DFT results

We ran PBEsol on the point defect H_i[0] in Zn3GaO4 (I-42m, no. 121) (32-atom host supercell, chemical potentials taken from the elemental phases) and found that its defect formation energy is 0.3 eV.
When the (100) surface of Ti3Co (Imm2) (8.6 Å film) is calculated with vdW-DF3-opt2, the density of states within about 0.2 eV of the Fermi level is 1.444 states/eV per atom.
When Rh3CuGa4 (C2/m, no. 12) is calculated with PBEsol, the density of states within about 0.4 eV of the Fermi level is 0.328 states/eV per atom.
We ran MS-PBEl on Zn substituting for Fe (next to 4 Fe and 4 Sn) in Fe3Sn (Fm-3m) (16.7% Zn) and found that its density of states within about 0.4 eV of the Fermi level is 0.613 states/eV per atom, its spin polarisation near the Fermi level is -35.43 %, its net spin moment of the cell is 12.06 μB and its largest spin moment on one atom is 2.512 μB.
When the (100) surface of Ni7Ge2Si (I4/mmm) (5.4 Å film) is calculated with HSE06, the calculated band gap is 0.0 eV.
We ran r2SCAN on a (0 1 0)-oriented MgCd3SSe3 surface (Cm, no. 8) (10.6 Å thick film) and found that its surface energy is 0.4 J/m².
We ran HSE06 on a (1 0 0)-oriented BaMgAg surface (P4/nmm, no. 129) (7.0 Å thick film) and found that its work function is 2.7 eV.
We ran TM on a (10-10)-oriented CrIr2 surface (P-62m, no. 189) (12.4 Å thick film) and found that its net moment is 0.3 μB per atom.